Simulation summary

| Formula | Case | Theory | Shortest Nb-Nb distance within the cluster [Å] | Shortest distance to a surface Cu atom [Å] | Net Bader charge on the cluster [e] | Net Hirshfeld spin moment on the cluster [μB] | Adhesion energy against the free cluster frozen in this shape (positive if bound) [eV] |
|---|---|---|---|---|---|---|---|
| Nb cluster with 3 atoms on Cu(111) | most stable of the structures adsorbed flat | r2SCAN+rVV10 | 2.46 | 2.61 | 1.19 | 0.3 | 7.97 |